Simulation summary

compound  space group  system  expt.  method  result
Ba3Cu2Si4  #12  neutral Si(i), periodic cell with 27 atoms  -  HSE  density of states within about 0.4 eV of the Fermi level 0.303 states/eV per atom
CrTaF6  #123  -  -  r²SCAN  lattice constant a 4.013 Å; lattice constant c 7.998 Å; density 4.472 g/cm³; mean distance to the nearest neighbour 1.998 Å; mean distance from Ta to its 6 nearest neighbours 1.999 Å
A15 Mo3Ge  #223  Rh(Mo), 1 in every 24 substituted  -  r²SCAN  density of states within about 0.4 eV of the Fermi level 0.534 states/eV per atom
Sb2WO6  #12  -  Sb2WO6 (tungstibite, P21212): density 6.9 g/cm³ (single crystal)  GGA-PBEsol  density 7.040 g/cm³; mean distance to the nearest neighbour 1.962 Å; lattice constant a 16.53 Å; lattice constant b 3.713 Å; lattice constant c 8.268 Å; β of the conventional cell 103.4 °
Hf2Pt9Ga  #123  -  -  optB88-vdW  density of states within about 0.4 eV of the Fermi level 0.377 states/eV per atom
CdSnSiO5  C2/c  neutral Cd vacancy, 48-atom cell  -  rev-vdW-DF2  net spin moment of the cell 2 μB; largest spin moment on one atom 0.615 μB
B11 TiAu  #129  Re(Ti), 1 in every 16 substituted  -  r²SCAN+SOC  density of states within about 0.4 eV of the Fermi level 0.569 states/eV per atom
VIr7  #225  neutral Vac(V), supercell of 32 atoms, under iridium-rich conditions  -  MACE-MPA-0 (machine-learned potential)  formation energy 0.6 eV
Mg2Cd3STe4  R3m  -  -  r²SCAN  hole mass (harmonic mean over directions) 0.339 m_e
EuTiO3Cl  -  (100)-oriented film, ~9 Å thick, outermost O replaced by Se  -  GGA-PBEsol  work function 6.3 eV
Mg5SbZn3S9  #1  far configuration  -  GGA-PBEsol  calculated gap between filled and empty levels 0.557 eV
Ba2SmCu3O6  #123  -  -  GGA-PBEsol  volume 15 Å³/atom